Computed values

Task: estimate the r2SCAN+rVV10 shifted to the HSE06 gap result for C7H13CoN6 (#11).
Answer: onset of direct absorption at 1 per μm 6.07 eV, theoretical onset above band gap 0.04 eV, onset of direct absorption at 10 per μm 7.09 eV, direct absorption at 589 nm 0.00 per μm and efficiency of an ideal solar cell 0.5 μm thick by direct absorption 0.0 %

Q: What does DFT-r2SCAN give for Cs4 F12 K1 Zn3 (#229)?
A: The plasma frequency is 0.63 eV, the rms Fermi velocity is 1.01 ×10⁵ m/s, the resistivity times mean free path is 137 ×10⁻¹⁶ Ω m² and the spin polarisation of current is -100 %.

Task: estimate the DFT-r2SCAN result for Mo4 Nb2 V1 W2 (#12).
Answer: electrons per atom (filled shells, Mo 4d) 5.2 and band centre from the Fermi level (filled shells, Mo 4d) -2.56 eV

Task: estimate the DFT-r2SCAN result for Ge1 Rh1 Zr1 (#62).
Answer: electrons per atom (filled shells, Ge 4p) 3.0 and band centre from the Fermi level (filled shells, Ge 4p) -3.50 eV

Task: estimate the r2SCAN + SOC result for Lu2 Mo1 O6 (#15).
Answer: valence spin splitting 0.00 meV, valence spin splitting coefficient α 0.00 eV Å, conduction spin splitting 0.00 meV and conduction spin splitting coefficient α 0.00 eV Å

Task: estimate the DFT-r2SCAN result for Mg1 S6 Y5 (#12).
Answer: shear modulus 50.0 GPa, Young's modulus 128 GPa, Poisson ratio 0.28, density 4.44 g/cm³, hydrostatic bulk modulus 95.0 GPa and universal anisotropy index 1.6

Task: estimate the DFT-r2SCAN result for Au1 Cu1 Mg3 Y3 Zn1 (#174).
Answer: interband ε2 (3 eV) 7.8 and interband ε2 (5 eV) 6.7

Q: What does r2SCAN+U give for Ba2CoInO5 (P21)?
A: The shear modulus is 33.2 GPa, the Young's modulus is 87.2 GPa, the Poisson ratio is 0.31, the density is 6.18 g/cm³, the hydrostatic bulk modulus is 75.8 GPa and the universal anisotropy index is 1.8.